Relaxed structures from a DFT study of interstitial Ni at the perfect 60° dislocation in Si (Fd-3m)

They can include metastable forms and reference structures, such as a clean host or a free molecule. Learned potentials proposed many of the starting structures, and made any amorphous part.

The defect in the dipole's cell (NiSi576, charge -2), relaxed in r2SCAN:
577
Lattice="18.2425 -18.9558 -1.0481 21.6862 18.9558 0.6063 0 0 15.3992" pbc="T T T"
Si 23.819 -0.399 -0.18
Si 25.962 0.446 -0.185
Si 17.615 -2.762 -0.062
Si 19.857 -16.198 0.007
Si 22.131 -15.386 0.02
Si 20.049 -6.719 0.049
Si 22.258 -5.92 0.047
Si 15.467 -3.602 0.005
Si 22.092 -3.556 -0.035
Si 24.296 -2.737 -0.017
Ni 30.2 -0.919 -0.012
Si 15.542 -15.426 0.063
Si 15.67 -13.08 0.133
Si 22.299 -13.019 0.07
Si 17.871 -12.246 0.086
Si 24.567 -12.245 0.11
Si 17.903 -9.89 0.105
Si 24.614 -9.848 0.107
Si 20.111 -9.08 0.08
Si 13.496 -6.845 0.144
Si 26.873 -6.585 0.118
Si 15.636 -5.956 0.085
Si 11.287 -3.182 0.141
Si 29.026 -3.057 0.11
Si 13.543 -9.165 0.173
Si 26.868 -9.027 0.164
Si 29.119 -5.61 0.172
Si 11.343 -9.901 0.34
Si 10.883 -0.933 0.327
Si 31.725 -2.576 0.351
Si 9.122 -6.145 0.48
Si 38.821 -0.435 0.51
Si 32.397 -0.289 0.515
Si 34.63 0.434 0.507
Si 6.906 -6.787 0.601
Si 9.131 -3.857 0.586
Si 35.013 2.757 0.729
Si 4.971 -2.738 0.753
Si 30.822 3.8 0.899
Si 33.036 6.744 0.878
Si 5.427 -0.402 0.966
Si 7.7 0.32 1.033
Si 1.156 0.42 0.971
Si 30.82 6.094 1.001
Si 8.405 2.629 1.131
Si 28.6 9.859 1.138
Si 29.088 0.747 1.213
Si 28.689 3.038 1.293
Si 10.84 3.3 1.34
Si 10.846 5.757 1.294
Si 26.452 6.795 1.328
Si 13.086 9.077 1.312
Si 26.403 9.118 1.302
Si 24.292 13.068 1.346
Si 17.676 5.911 1.432
Si 24.3 5.934 1.394
Si 13.093 6.649 1.358
Si 19.888 6.707 1.43
Si 19.834 9.069 1.399
Si 15.341 9.866 1.373
Si 22.045 9.877 1.374
Si 22.086 12.235 1.393
Si 15.39 12.258 1.372
Si 17.66 13.016 1.411
Si 24.44 15.422 1.415
Si 15.618 2.727 1.494
Si 22.31 2.748 1.542
Si 17.828 3.546 1.514
Si 24.461 3.583 1.476
Si 17.835 15.379 1.462
Si 20.11 16.186 1.474
Si 13.966 -0.458 1.673
Si 20.53 -0.412 1.727
Si 16.105 0.389 1.662
Si 22.707 0.406 1.735
Si 27.129 -0.295 1.804
Si 18.793 -15.396 1.945
Si 18.745 -3.568 1.88
Si 14.366 -2.811 1.925
Si 20.927 -2.759 1.869
Si 16.565 -16.246 1.971
Si 18.957 -13.038 2.001
Si 21.189 -12.229 1.996
Si 21.231 -9.864 2.004
Si 16.803 -9.101 2.035
Si 23.465 -9.07 2.021
Si 16.737 -6.748 2.011
Si 23.421 -6.695 1.983
Si 18.919 -5.928 1.967
Si 25.651 -5.874 2.02
Si 12.354 -3.912 2.045
Si 25.504 -3.498 1.955
Si 27.716 -2.594 2.023
Si 14.599 -12.272 2.068
Si 14.621 -9.934 2.095
Si 27.982 -9.897 2.105
Si 30.226 -6.568 2.114
Si 12.431 -6.196 2.121
Si 32.521 -5.875 2.246
Si 10.24 -9.175 2.303
Si 32.667 -3.495 2.312
Si 31.24 0.683 2.321
Si 10.225 -6.872 2.364
Si 35.001 -2.767 2.354
Si 35.548 -0.445 2.446
Si 5.857 -5.961 2.549
Si 8.11 -2.948 2.546
Si 37.805 0.376 2.458
Si 5.921 -3.631 2.645
Si 33.994 3.601 2.677
Si 10.836 -0.9 2.773
Si 31.786 2.926 2.778
Si 34.078 5.933 2.776
Si 2.197 -0.396 2.897
Si 4.474 0.42 2.935
Si 8.558 -0.663 2.953
Si 4.972 2.753 2.992
Si 29.728 6.81 2.974
Si 29.7 9.116 3.033
Si 7.309 3.482 3.058
Si 7.435 5.873 3.09
Si 27.572 5.998 3.221
Si 9.716 6.62 3.193
Si 11.961 9.941 3.208
Si 25.312 9.927 3.22
Si 12.146 2.629 3.32
Si 27.681 3.659 3.328
Si 14.283 5.883 3.303
Si 16.518 6.692 3.343
Si 23.194 6.727 3.317
Si 16.479 9.07 3.307
Si 23.136 9.081 3.292
Si 18.717 9.855 3.323
Si 18.767 12.221 3.333
Si 25.337 12.257 3.255
Si 21.003 13.027 3.328
Si 25.56 2.805 3.422
Si 14.391 3.498 3.382
Si 21.175 3.558 3.447
Si 21.009 5.915 3.361
Si 21.181 15.385 3.388
Si 23.417 16.226 3.369
Si 12.679 0.306 3.499
Si 18.991 2.749 3.461
Si 17.213 -0.422 3.63
Si 19.377 0.401 3.623
Si 23.9 -0.39 3.693
Si 26.055 0.501 3.715
Si 22.089 -3.552 3.82
Si 17.624 -2.766 3.795
Si 24.298 -2.736 3.846
Si 19.858 -16.196 3.86
Si 15.507 -15.441 3.903
Si 22.127 -15.381 3.87
Si 22.295 -13.018 3.919
Si 17.864 -12.253 3.934
Si 20.11 -9.082 3.928
Si 20.05 -6.718 3.896
Si 15.638 -5.959 3.941
Si 22.262 -5.917 3.895
Si 15.479 -3.604 3.851
Si 11.21 -3.003 3.854
Si 15.657 -13.086 3.972
Si 24.561 -12.251 3.957
Si 17.9 -9.893 3.953
Si 24.604 -9.861 3.954
Si 26.856 -9.06 4.013
Si 13.51 -6.878 4.048
Si 26.842 -6.637 3.967
Si 29.09 -5.746 4.028
Si 29.071 -3.301 3.975
Si 13.551 -9.19 4.053
Si 11.344 -9.913 4.197
Si 31.507 -2.643 4.199
Si 32.12 -0.326 4.245
Si 9.131 -6.1 4.316
Si 34.451 0.398 4.334
Si 6.916 -6.76 4.442
Si 9.123 -3.799 4.409
Si 38.834 -0.442 4.37
Si 4.997 -2.741 4.619
Si 34.967 2.723 4.567
Si 33.032 6.733 4.738
Si 1.145 0.426 4.817
Si 30.823 3.778 4.778
Si 5.529 -0.415 4.856
Si 30.816 6.076 4.866
Si 7.872 0.298 4.97
Si 8.437 2.635 4.991
Si 28.603 9.884 4.981
Si 10.851 5.761 5.146
Si 26.443 6.829 5.114
Si 26.401 9.146 5.117
Si 10.855 3.307 5.197
Si 24.3 5.945 5.239
Si 13.095 6.652 5.205
Si 13.084 9.081 5.156
Si 19.834 9.069 5.25
Si 15.342 9.861 5.224
Si 22.046 9.877 5.224
Si 15.391 12.249 5.223
Si 22.088 12.237 5.244
Si 24.299 13.062 5.206
Si 15.606 2.728 5.341
Si 28.736 2.965 5.312
Si 24.451 3.595 5.333
Si 17.672 5.908 5.282
Si 19.886 6.705 5.282
Si 17.66 13.01 5.261
Si 17.844 15.371 5.316
Si 24.456 15.419 5.278
Si 20.113 16.181 5.325
Si 22.303 2.755 5.384
Si 17.823 3.541 5.364
Si 13.832 -0.502 5.495
Si 15.998 0.378 5.496
Si 20.536 -0.412 5.562
Si 22.698 0.412 5.558
Si 18.747 -3.571 5.735
Si 20.927 -2.759 5.723
Si 27.247 -0.315 5.686
Si 16.548 -16.244 5.812
Si 18.783 -15.401 5.793
Si 21.186 -12.232 5.847
Si 23.419 -6.697 5.835
Si 18.927 -5.929 5.818
Si 12.281 -3.743 5.808
Si 25.534 -3.501 5.795
Si 14.366 -2.812 5.762
Si 18.951 -13.042 5.851
Si 14.615 -12.287 5.923
Si 21.229 -9.866 5.855
Si 16.808 -9.1 5.886
Si 23.465 -9.075 5.872
Si 16.745 -6.745 5.862
Si 12.384 -6.069 5.938
Si 25.652 -5.882 5.873
Si 27.784 -2.634 5.858
Si 14.638 -9.959 5.954
Si 27.98 -9.906 5.958
Si 30.228 -6.606 5.981
Si 10.244 -9.151 6.145
Si 32.516 -5.876 6.09
Si 32.643 -3.491 6.127
Si 10.217 -6.846 6.204
Si 34.987 -2.766 6.188
Si 31.395 0.641 6.24
Si 35.501 -0.437 6.252
Si 37.778 0.378 6.288
Si 5.875 -5.958 6.405
Si 8.173 -2.948 6.42
Si 29.112 0.87 6.404
Si 5.968 -3.624 6.509
Si 34.03 3.608 6.536
Si 31.839 2.926 6.639
Si 34.093 5.936 6.63
Si 2.179 -0.394 6.726
Si 4.435 0.43 6.744
Si 4.972 2.757 6.835
Si 29.719 6.843 6.817
Si 8.761 -0.722 6.911
Si 7.309 3.493 6.899
Si 7.431 5.878 6.936
Si 29.704 9.144 6.876
Si 9.714 6.618 7.044
Si 27.589 3.878 7.122
Si 27.513 6.161 7.053
Si 23.141 9.086 7.142
Si 11.963 9.918 7.068
Si 25.331 9.899 7.078
Si 25.357 12.24 7.109
Si 12.148 2.598 7.179
Si 14.387 3.489 7.235
Si 14.279 5.877 7.154
Si 21.016 5.915 7.212
Si 16.515 6.686 7.194
Si 23.201 6.735 7.167
Si 16.476 9.064 7.157
Si 18.714 9.852 7.174
Si 18.764 12.217 7.184
Si 20.999 13.022 7.178
Si 21.175 15.38 7.238
Si 23.404 16.228 7.212
Si 18.992 2.75 7.31
Si 25.567 2.797 7.255
Si 21.179 3.556 7.298
Si 17.206 -0.417 7.445
Si 12.743 0.28 7.425
Si 23.82 -0.398 7.518
Si 19.38 0.401 7.453
Si 25.961 0.447 7.511
Si 17.61 -2.761 7.637
Si 19.856 -16.201 7.707
Si 22.129 -15.39 7.72
Si 20.049 -6.72 7.749
Si 22.26 -5.92 7.747
Si 15.463 -3.6 7.705
Si 22.099 -3.555 7.665
Si 24.309 -2.734 7.684
Si 15.519 -15.444 7.764
Si 15.662 -13.092 7.833
Si 22.294 -13.025 7.769
Si 17.865 -12.253 7.786
Si 24.561 -12.257 7.81
Si 17.901 -9.893 7.805
Si 24.604 -9.865 7.807
Si 20.11 -9.082 7.78
Si 13.497 -6.84 7.843
Si 26.846 -6.639 7.82
Si 15.637 -5.953 7.785
Si 29.096 -3.297 7.84
Si 11.287 -3.181 7.841
Si 13.547 -9.159 7.873
Si 26.856 -9.063 7.865
Si 29.096 -5.749 7.883
Si 11.347 -9.89 8.04
Si 10.883 -0.932 8.028
Si 31.544 -2.639 8.053
Si 9.122 -6.143 8.18
Si 38.823 -0.438 8.21
Si 32.258 -0.337 8.156
Si 34.535 0.384 8.215
Si 6.906 -6.786 8.303
Si 9.131 -3.855 8.287
Si 34.986 2.718 8.427
Si 4.975 -2.74 8.452
Si 30.816 3.832 8.598
Si 33.041 6.758 8.578
Si 5.429 -0.404 8.665
Si 7.702 0.319 8.732
Si 1.157 0.418 8.67
Si 30.824 6.118 8.701
Si 8.406 2.627 8.831
Si 28.6 9.861 8.842
Si 29.063 0.902 8.853
Si 28.658 3.151 9.028
Si 10.84 3.298 9.04
Si 10.845 5.752 8.994
Si 26.448 6.806 9.033
Si 13.086 9.067 9.013
Si 26.401 9.127 9.005
Si 24.295 13.063 9.044
Si 17.675 5.911 9.131
Si 24.298 5.94 9.092
Si 13.093 6.642 9.058
Si 19.888 6.707 9.129
Si 19.835 9.069 9.098
Si 15.341 9.859 9.072
Si 22.046 9.876 9.074
Si 15.388 12.249 9.071
Si 22.088 12.234 9.092
Si 17.658 13.012 9.11
Si 24.446 15.418 9.112
Si 15.617 2.73 9.194
Si 22.309 2.751 9.239
Si 17.827 3.547 9.214
Si 24.459 3.591 9.17
Si 17.83 15.375 9.16
Si 20.108 16.184 9.172
Si 13.965 -0.457 9.374
Si 20.524 -0.411 9.422
Si 16.102 0.39 9.363
Si 22.699 0.408 9.427
Si 27.186 -0.286 9.455
Si 18.79 -15.398 9.643
Si 18.741 -3.568 9.575
Si 25.539 -3.489 9.641
Si 14.364 -2.81 9.626
Si 20.923 -2.759 9.562
Si 16.562 -16.249 9.666
Si 18.955 -13.039 9.7
Si 21.188 -12.229 9.695
Si 21.232 -9.863 9.705
Si 16.802 -9.103 9.735
Si 23.467 -9.07 9.721
Si 16.736 -6.749 9.71
Si 23.423 -6.692 9.684
Si 18.918 -5.928 9.666
Si 25.656 -5.873 9.721
Si 12.353 -3.911 9.746
Si 27.783 -2.601 9.7
Si 14.596 -12.274 9.766
Si 14.62 -9.936 9.794
Si 27.979 -9.911 9.81
Si 30.228 -6.611 9.835
Si 12.431 -6.195 9.821
Si 32.518 -5.885 9.943
Si 10.24 -9.171 10.004
Si 32.643 -3.503 9.985
Si 34.989 -2.772 10.045
Si 31.191 0.696 9.973
Si 10.225 -6.869 10.065
Si 35.541 -0.45 10.128
Si 8.111 -2.948 10.248
Si 37.798 0.373 10.15
Si 5.857 -5.961 10.251
Si 5.922 -3.631 10.347
Si 33.986 3.597 10.368
Si 10.836 -0.9 10.474
Si 31.779 2.919 10.459
Si 34.075 5.929 10.472
Si 2.201 -0.398 10.593
Si 4.477 0.418 10.633
Si 8.558 -0.663 10.654
Si 4.973 2.751 10.691
Si 29.729 6.811 10.68
Si 29.702 9.118 10.737
Si 7.309 3.478 10.758
Si 7.433 5.868 10.791
Si 27.562 6.03 10.941
Si 9.715 6.612 10.896
Si 11.963 9.914 10.919
Si 25.312 9.928 10.926
Si 12.146 2.629 11.021
Si 14.282 5.883 11.006
Si 16.519 6.69 11.044
Si 23.194 6.727 11.018
Si 16.479 9.068 11.007
Si 23.136 9.081 10.993
Si 18.717 9.853 11.023
Si 18.768 12.218 11.031
Si 25.337 12.258 10.958
Si 21.005 13.025 11.027
Si 25.559 2.811 11.111
Si 14.391 3.499 11.084
Si 21.175 3.558 11.146
Si 27.666 3.699 11.067
Si 21.008 5.916 11.062
Si 21.187 15.382 11.081
Si 23.422 16.224 11.064
Si 12.678 0.306 11.201
Si 18.991 2.749 11.16
Si 17.213 -0.422 11.329
Si 19.377 0.401 11.322
Si 23.901 -0.387 11.37
Si 26.058 0.505 11.36
Si 22.087 -3.551 11.505
Si 17.623 -2.767 11.493
Si 24.294 -2.734 11.522
Si 19.859 -16.196 11.555
Si 15.505 -15.441 11.598
Si 22.128 -15.381 11.568
Si 22.295 -13.018 11.618
Si 17.863 -12.254 11.633
Si 20.109 -9.082 11.628
Si 20.05 -6.718 11.595
Si 15.636 -5.962 11.64
Si 22.261 -5.917 11.594
Si 15.478 -3.605 11.55
Si 11.21 -3.002 11.556
Si 15.656 -13.088 11.67
Si 24.561 -12.251 11.657
Si 17.899 -9.894 11.653
Si 24.605 -9.861 11.655
Si 26.856 -9.059 11.714
Si 13.509 -6.883 11.748
Si 26.843 -6.636 11.67
Si 29.09 -5.743 11.729
Si 29.073 -3.296 11.687
Si 13.547 -9.195 11.752
Si 11.34 -9.921 11.895
Si 31.514 -2.641 11.892
Si 32.112 -0.32 11.902
Si 9.13 -6.099 12.018
Si 34.449 0.399 12.011
Si 6.916 -6.76 12.144
Si 9.123 -3.798 12.112
Si 38.838 -0.443 12.058
Si 4.996 -2.74 12.32
Si 34.964 2.72 12.256
Si 33.026 6.722 12.435
Si 1.148 0.425 12.511
Si 30.826 3.744 12.476
Si 5.529 -0.415 12.557
Si 30.812 6.05 12.566
Si 7.871 0.298 12.672
Si 8.437 2.635 12.693
Si 28.603 9.883 12.685
Si 26.439 6.837 12.834
Si 26.399 9.153 12.828
Si 10.855 3.307 12.899
Si 10.851 5.76 12.85
Si 24.301 5.942 12.94
Si 13.096 6.651 12.912
Si 13.086 9.079 12.87
Si 15.343 9.86 12.924
Si 22.046 9.876 12.926
Si 15.394 12.248 12.921
Si 22.088 12.236 12.944
Si 24.298 13.064 12.908
Si 15.607 2.727 13.042
Si 28.744 2.925 13.019
Si 24.451 3.589 13.03
Si 17.672 5.907 12.983
Si 19.886 6.704 12.983
Si 19.834 9.068 12.95
Si 17.664 13.008 12.958
Si 17.854 15.369 12.999
Si 24.456 15.42 12.978
Si 20.12 16.18 13.014
Si 22.302 2.754 13.084
Si 17.824 3.54 13.065
Si 13.834 -0.503 13.196
Si 16 0.377 13.197
Si 20.544 -0.412 13.258
Si 27.183 -0.315 13.337
Si 22.708 0.411 13.251
Si 18.75 -3.572 13.431
Si 20.931 -2.76 13.416
Si 16.553 -16.241 13.506
Si 18.787 -15.4 13.49
Si 18.953 -13.041 13.549
Si 21.187 -12.232 13.546
Si 23.416 -6.699 13.535
Si 18.926 -5.93 13.516
Si 12.282 -3.745 13.508
Si 25.491 -3.507 13.474
Si 14.367 -2.814 13.462
Si 27.706 -2.616 13.517
Si 14.609 -12.294 13.621
Si 21.228 -9.866 13.555
Si 16.806 -9.103 13.585
Si 23.463 -9.075 13.571
Si 16.744 -6.747 13.561
Si 12.383 -6.072 13.637
Si 25.645 -5.88 13.572
Si 14.634 -9.965 13.653
Si 27.984 -9.893 13.662
Si 30.231 -6.565 13.692
Si 10.243 -9.157 13.844
Si 32.528 -5.865 13.786
Si 32.691 -3.481 13.799
Si 10.216 -6.851 13.904
Si 35.018 -2.763 13.874
Si 35.516 -0.433 13.926
Si 31.42 0.586 13.931
Si 37.789 0.38 13.978
Si 5.873 -5.956 14.106
Si 8.172 -2.948 14.121
Si 29.096 0.759 14.062
Si 5.965 -3.622 14.21
Si 34.021 3.59 14.23
Si 31.83 2.886 14.343
Si 34.085 5.923 14.327
Si 2.176 -0.392 14.425
Si 4.434 0.433 14.444
Si 4.972 2.759 14.534
Si 29.72 6.827 14.517
Si 8.759 -0.722 14.612
Si 7.309 3.497 14.599
Si 7.434 5.883 14.637
Si 29.704 9.132 14.575
Si 9.716 6.627 14.746
Si 27.601 3.837 14.827
Si 27.521 6.13 14.755
Si 23.141 9.083 14.843
Si 11.963 9.943 14.775
Si 25.328 9.904 14.784
Si 25.354 12.245 14.812
Si 12.149 2.598 14.88
Si 14.388 3.488 14.936
Si 14.28 5.875 14.857
Si 21.016 5.913 14.912
Si 16.515 6.687 14.895
Si 23.201 6.73 14.869
Si 16.477 9.066 14.858
Si 18.714 9.853 14.874
Si 18.764 12.218 14.883
Si 20.998 13.023 14.878
Si 21.172 15.381 14.935
Si 23.401 16.23 14.911
Si 18.994 2.747 15.011
Si 25.561 2.789 14.956
Si 21.18 3.554 14.999
Si 17.211 -0.419 15.145
Si 12.743 0.279 15.125
Si 19.388 0.4 15.153
